| compound | space group | case | theory | remark | result |
|---|---|---|---|---|---|
| EuPd3 | Pm-3m | (111) surface, 7.1 Å film | HSE06 | doubtful | average DOS within approximately ±0.2 eV of the Fermi level 0.365 states/eV per atom |
| Rh2Sc3(0001) surface | No. 164 | 11.0 Å thick | PBEsol | doubtful | average DOS within approximately ±0.2 eV of the Fermi level 0.782 states/eV per atom |
| YMn2Ga4 | I4/mmm | (101) surface, 4.0 Å film | r²SCAN+rVV10 | - | average DOS within approximately ±0.2 eV of the Fermi level 0.519 states/eV per atom; spin polarization ratio near the Fermi energy 17.37 %; max. atomic spin moment ms 4.218 μB |
| Pd8SbTe2 | - | (100) film, thickness: approx. 7 Å, indexing: ordered cell, substitution: Se for outermost Te | HSE06 | - | average DOS within approximately ±0.2 eV of the Fermi level 0.215 states/eV per atom |
| CoNiSi2 | No. 26 | - | r²SCAN | - | average DOS within approximately ±0.2 eV of the Fermi level 0.311 states/eV per atom |
| Cu3Zr(10-10) surface | No. 194 | 9.7 Å thick | optB88-vdW | - | average DOS within approximately ±0.2 eV of the Fermi level 0.617 states/eV per atom |
| LaPdSb2 | - | (100) film, approx. thickness 9 Å, Bi instead of the outermost Sb | r²SCAN | - | average DOS within approximately ±0.2 eV of the Fermi level 0.606 states/eV per atom |
| PtNi2Al3 | P-3m1 | (10-10) surface, 10.8 Å film | PBEsol | - | average DOS within approximately ±0.2 eV of the Fermi level 0.499 states/eV per atom |
| Au3Rh2Y3 | - | (10-10) film, with a thickness of about 12 Å, orientation given in the ordered crystal's own axes | PBEsol | - | average DOS within approximately ±0.2 eV of the Fermi level 0.438 states/eV per atom |
| PtSbSe(010) surface | No. 31 | 10.3 Å thick | r²SCAN+D3(BJ) | - | average DOS within approximately ±0.2 eV of the Fermi level 0.678 states/eV per atom |
| Al3Au3La | - | (100) film, thickness: approx. 9 Å, indexing: ordered cell, substitution: Tl for outermost Al | HISS | - | average DOS within approximately ±0.2 eV of the Fermi level 0.461 states/eV per atom |
| Ge2LaPd | - | (001) film, ≈9-Å-thick layer | HSE06 | - | average DOS within approximately ±0.2 eV of the Fermi level 0.338 states/eV per atom |